First-principles data

DFT (PBEsol) run on As1 Ca1 Na1 [F-43m] finished: theoretical smallest direct gap = 1.707 eV
LDA+U run on Fe1 Ge1 Na2 S4 [C2], UUD spin structure finished: largest atomic spin magnetic moment = 3.305 μB, energy difference E − E(ferromagnetic start) = -1.930 meV per Fe atom